1. RhAl/Al₀.₆₇Sc₀.₃₃N/RhAl stack in short circuit ((0001)-oriented wurtzite film, Al-terminated (001) electrodes), 8-cation-layer monodomain film, minority cations ordered in zigzag chains, sharp interfaces, CsCl-structure RhAl electrodes strained to the film lattice: LDA on r2SCAN+rVV10 geometries (remark: not checked against measurements; the electrode is strained by up to 5.3%; a band edge may be pinned at the Fermi level) electric field across the film thickness (negative when opposing the polarisation) 5.6 MV/cm
2. Al(CH3)2Cl adsorbed on Mo(110): rev-vdW-DF2 (remark: this method missed its lab check on binding energies; some starts fell apart, so it may be short-lived) harmonic-oscillator adsorption free energy at 10 Pa, 200 °C -0.63 eV, harmonic-oscillator adsorption free energy at 10 Pa, 300 °C -0.34 eV, harmonic-oscillator adsorption free energy at 10 Pa, 400 °C -0.05 eV
3. O vacancy in the interface region of SiO₂ on Si(001), model 2, 1.4 Å into the amorphous SiO2 from interface 1, total charge 0, reaction: Si-Si + H2O → Si-OH + H-Si: RPBE (remark: one path at one site in one model; not checked against measurements) ΔE_TS vs. neutral site + H₂O(g) 1.92 eV, E_FS relative to neutral site + H₂O(g) -0.19 eV
4. wurtzite GaN (space group P6₃mc, No. 186), Ti_{Ga}, charge 0, spin 1/2, about Cs symmetry, nucleus: N with 3 Ga at 1.94 Å and 1 Ti at 2.04 Å, 2.04 Å from the atom with the most spin: PBEsol on HSE06 geometries isotropic part of the nitrogen-14 hyperfine tensor -0.25 MHz, ¹⁴N dipolar HFCC A_dip (A∥ = A_iso + 2A_dip) 0.53 MHz, ¹⁴N quadrupole coupling constant e²qQ/h -1.31 MHz, Voronoi spin population of the atom 0.014 electrons
5. amorphous Ga-Zn oxide (Ga:Zn = 1:1), Ga atom (bonded to 4 O; 4.00 Å from the defect) at an O vacancy (charge 0; the missing O was bonded to 1 Ga and 3 Zn; nearest metals Zn at 1.5 Å, Ga at 1.7 Å, Zn at 1.8 Å, Zn at 2.5 Å and Ga at 3.3 Å): DFT (r2SCAN) (remark: not checked against measurements; a learned potential made the glass; with the core hole its sign may differ) Ga 1s binding energy shift without final-state effects, relative to the Ga average in the defect-free film 0.01 eV, initial-state chemical shift of the Ga 1s XPS binding energy from the same atom's defect-free value -0.12 eV
6. clean β-Ga₂O₃(010) surface, surface Ga atom (bonded to 3 O, and to O of the adsorbate; 0.1 Å below the adsorbate-free surface's top heavy atom; Ga-O 1.81 to 1.87 Å, Ga-adsorbate O 1.87 Å) beside reacted acetic acid (split into C2H3O2 (on Ga) and H (on O)), adsorbed at a surface density of 0.73 × 10¹⁴ per cm²: HSE06 ΔSCF on r2SCAN+rVV10 geometries (remark: its lab check passed, but had no case like this; the surface is metastable, as it has a lower form; other products may be lower) Ga 2p3/2 chemical shift referenced to the substrate's own Ga 2p3/2 line 0.76 eV
7. Li (space group Fm-3m), r2SCAN structure: DFT (r2SCAN) ρ₀ × λ, isotropic constant electron mean free path 9.64 ×10⁻¹⁶ Ω m²
8. the gas-phase dissociative ionization e⁻ + RuH2(PF3)3 → RuH2(PF3)2⁺ (rearranged) + PF3 + 2 e⁻: B2GP-PLYP-D3(BJ)//ωB97X-D3(BJ) (remark: not checked against measurements) 0 K thermochemical threshold energy 10.40 eV